Crystal & Space group & Case & Method & Remark & Quadrupolar coupling constant of ⁹¹Zr [MHz] \\
\hline
HZO & Pc & $\mathrm{F_{O}}$–$\mathrm{Sc_{Hf}}$ pair, polar orthorhombic phase, Hf and Zr in alternate (001) planes, charge -1, spin 1/2, on the O site with 2 Hf and 1 Zr at a mean 2.11 Å, about C1 symmetry, nucleus: Zr with 7 O at 2.02 to 2.30 Å, 3.52 Å from the atom with the most spin & PBEsol on HSE06 geometries & not checked against measurements & 23.0 \\
monoclinic ZrO2 & P21/c & La on Zr's site next to N on O's site, charge +3, spin 1/2, on the O site with 3 Zr at a mean 2.09 Å, about C1 symmetry, nucleus: Zr with 7 O at 2.02 to 2.30 Å and 1 N at 2.58 Å, 2.58 Å from the atom with the most spin & r²SCAN on HSE06 geometries & the sign means little, as η is near 1 & -36.0 \\